Calculated properties

DFT (r2SCAN) predicts that a Ga atom (bonded to 4 O; 3.15 Å from the defect) at an O vacancy holding one H (charge +1; as H on metal; the missing O was bonded to 3 Ga; nearest metals Ga at 1.6 Å, Ga at 1.9 Å, Ga at 2.3 Å, Ga at 3.2 Å and Ga at 3.6 Å) in gallium zinc oxide (amorphous, 5 Ga per 1 Zn) (remark: not checked against measurements; a learned potential made the glass; includes a lasting rearrangement of the glass; without the cell's charged background, about 0.2 eV higher per unit of positive charge; with the core hole its sign may differ) has an initial-state Ga 1s binding energy relative to the average for gallium in the defect-free film of 0.15 eV and a ΔE$_B$(Ga 1s, initial state) with respect to the same site in the defect-free cell of 0.14 eV.